Y2RuRhAl (Imm2)
functional: r²SCAN
R(450 nm): 51 %
R(550 nm): 47 %
R(633 nm): 50 %
R(650 nm): 51 %

C$_{12}$H$_{17}$ClN$_{2}$OS (P-1, triclinic)
functional: r²SCAN+rVV10
nearest-neighbour bond length d(H–O): 1.00 Å
nearest-neighbour bond length d(H–N): 1.02 Å
nearest-neighbour bond length d(C–H): 1.08 Å
nearest-neighbour bond length d(C–N): 1.32 Å
nearest-neighbour bond length d(C–O): 1.36 Å
C–C nearest-neighbor distance: 1.39 Å